{"formula": "Al substituting for Ru at the Σ3 (112)[1-10] symmetric tilt grain boundary in CsCl-type RuAl", "case": "substituting on the most open Ru site, one antisite atom per 0.87 nm²", "xc": "r²SCAN", "remark": "not checked against measurements; the host has moments that may be an artifact", "energy change on moving the solute from a substitutional site in bulk RuAl to the segregation site [eV]": -0.12}
{"formula": "Co in place of Al at the RuAl(110) / TaN(0001) (WC-type, Ta-terminated) coincidence interface", "case": "substituting for Al 1.2 Å from the interface plane, one solute atom per 1.51 nm², matched at 6:10 surface cells, rotated by 24.7°, TaN strained by 1.6% and -0.5%", "xc": "r²SCAN", "remark": "not checked against measurements; an idealized interface, with no sites tried inside the TaN", "energy change on moving the solute from a substitutional site in bulk RuAl to the segregation site [eV]": -0.14}
{"formula": "Ni replacing Al at the coincidence interface of RuAl(110) with O-terminated α-quartz SiO2(0001)", "case": "one solute atom per 1.26 nm², matched at 10:6 surface cells, rotated by 0°, SiO2 strained by 1.1% and -1%", "xc": "PBEsol", "remark": "not checked against measurements; an idealized interface, with no sites tried inside the SiO2; the partner has distorted; the interface was relaxed in a higher electronic state", "E_seg at the most stable segregation site, relative to a substitutional site in bulk RuAl (negative if bound) [eV]": -0.40}